First-principles data

| Compound | Space group | Case | Method | E_surf [J/m2] |
|---|---|---|---|---|
| monoclinic Bi4PO4Cl | C2/m | (010) surface plane, 3.9 Å film | SevenNet-l3i5 (machine-learned potential) | 0.3 |